formula & case & method & remark & result \\
\hline
amorphous Ga-Zn-O with Ga:Zn = 1:5 & Zn atom (bonded to 4 O at 2.01 to 2.07 Å), quenched structure 4, no defects & r2SCAN & such values missed their lab check; a learned potential made the glass & ⁶⁷Zn quadrupole coupling constant (C_Q) -15.9 MHz; asymmetry η$_Q$ of the quadrupole coupling tensor 0.80 \\
amorphous In-Zn-O with In:Zn = 1:5 & Zn atom (bonded to 4 O at 1.90 to 2.11 Å), quenched structure 3, no defects & HSE06 on r²SCAN geometries & such values missed their lab check; a learned potential made the glass & ⁶⁷Zn quadrupole coupling constant (C_Q) -27.1 MHz \\
amorphous Ga-Zn-O with Ga:Zn = 1:2 & Zn atom (neighbours O at 1.88, 1.92, 1.99 and 2.04 Å; nearest metal Zn at 2.94 Å; 2.89 Å from the defect) at an O vacancy (charge +2; the missing O was bonded to 1 Ga and 3 Zn; nearest metals Zn at 2.5 Å, Zn at 2.7 Å, Zn at 2.8 Å, Zn at 2.9 Å and Ga at 3.0 Å) & LAK on r²SCAN geometries & such values missed their lab check; a learned potential made the glass; includes a lasting rearrangement of the glass & ⁶⁷Zn quadrupole coupling constant (C_Q) -21.5 MHz; asymmetry η$_Q$ of the quadrupole coupling tensor 0.56 \\